Calculated properties

Within LAK ΔSCF on r2SCAN geometries, a metal with a share of the trapped electrons at an O vacancy holding one H (charge -1; with two electrons trapped on metals) in InGaZnO4 with an amorphous structure (remark: not checked against measurements; a learned potential made the glass; most sites may ionize in a larger cell; some sites aren't minima in HSE06; some sites include a lasting rearrangement of the glass; most sites are probably less stable than at charge +1) is found to have a 1-sigma scatter of the In 3d core-electron binding energy shift (ΔCEBE) across 50 sites where the atom concerned is indium of 0.33 eV.

Within LAK ΔSCF on r2SCAN geometries, the metal atom (of those within 4 Å) whose 1s level changes most at interstitial H (charge +1) in amorphous indium gallium oxide with an atomic In:Ga ratio of 1:2 (remark: not checked against measurements; a learned potential made the glass; some sites aren't minima in HSE06; some sites include a lasting rearrangement of the glass) is found to have a 1-sigma scatter of the In 3d core-electron binding energy shift (ΔCEBE) across 11 sites where the atom concerned is indium of 0.28 eV.

The nearest metal to an H on metal at interstitial H (charge -1) in a-In–Ga–Zn–O with cation ratio In:Ga:Zn = 10:1:1 was studied in HSE06 ΔSCF on r2SCAN geometries (remark: not checked against measurements; a learned potential made the glass; some sites aren't minima in HSE06; some sites include a lasting rearrangement of the glass; most sites probably have a lower form), where its 1-sigma scatter of the In 3d core-electron binding energy shift (ΔCEBE) across 24 sites where the atom concerned is indium equals 0.25 eV.

Within r2SCAN ΔSCF, a metal with a share of the trapped electrons at an O vacancy holding one H (charge -1; with two electrons trapped on metals) in a-In–Ga–Zn–O with cation ratio In:Ga:Zn = 3:1:1 (remark: not checked against measurements; a learned potential made the glass; most sites may ionize in a larger cell; some sites include a lasting rearrangement of the glass; most sites are probably less stable than at charge +1) is found to have a 1-sigma scatter of the In 3d core-electron binding energy shift (ΔCEBE) across 33 sites where the atom concerned is indium of 0.23 eV and a 1-sigma scatter of the Zn 2p core-electron binding energy shift (ΔCEBE) across 5 sites where the atom concerned is zinc of 0.16 eV.